Simulation summary

When ordered Sr0.75Ca0.25O (Cmmm) is calculated with r2SCAN, the compression modulus is 98 GPa.
We ran r²SCAN+rVV10 on ScAg2 (I4/mmm) and found that its compression modulus is 104 GPa.
When Y2Ta3Ge4 (Pnma) is calculated with r2SCAN, the compression modulus is 143 GPa.
When KCu2NbS4 (Ama2) is calculated with r2SCAN, the compression modulus is 24 GPa.
We ran r2SCAN on TcTa3Lu12O28 (C2) and found that its compression modulus is 161 GPa.
When Pb2CdTeO6 (C2/c) is calculated with r2SCAN, the compression modulus is 113 GPa.
When rorisite (CaClF) (P4/nmm) is calculated with r2SCAN, the compression modulus is 56 GPa.
We ran r²SCAN+U on GeV3O9 (P4/ncc) and found that its compression modulus is 19 GPa.
When GdSbI6 (C2) is calculated with r²SCAN+rVV10, the compression modulus is 12 GPa.
We ran r2SCAN on Fe2RhPt4Cu (P4mm) and found that its compression modulus is 227 GPa.
When Nb2CP MAX phase is calculated with r2SCAN, the compression modulus is 233 GPa.
We ran r²SCAN+U on Sc2Mo3O12 (Pbcn) and found that its compression modulus is 33 GPa.
We ran r²SCAN+rVV10 on MgCsCl3 (P6_3/mmc) and found that its compression modulus is 20 GPa.
When PtLaSrAs2 (C2/m) is calculated with r2SCAN, the compression modulus is 68 GPa.
We ran r2SCAN on Ge5F12 (P21/c) and found that its compression modulus is 15 GPa.
When Co8Mn (I4/mmm) is calculated with r2SCAN, the compression modulus is 195 GPa.